First-principles data

H interstitial at the interface of coherently strained Si₀.₅Ge₀.₅ on Si(001), d = 4.1 Å into Si from interface 1, 2-fold Si coordination for q = +1, 1-fold for q = -1 | r2SCAN (remark: one site in one model; shallow levels aren't counted) | stable charge with the Fermi level at the VBM of Si0.5Ge0.5 1 e | stable charge with the Fermi level at the CBM of Si0.5Ge0.5 -1 e
diamond cubic Si (space group #227), substitutional Au impurity complexed with an interstitial C atom, charge -2, Cs symmetry, local vibrational mode: the highest of 2 | r2SCAN | isotope shift of the harmonic wavenumber (¹³C in place of ¹²C at the defect's C) -32.9 cm-1 | isotope shift of the harmonic wavenumber (³⁰Si in place of ²⁸Si at a Si 1.81 Å from the defect's C) -2.9 cm-1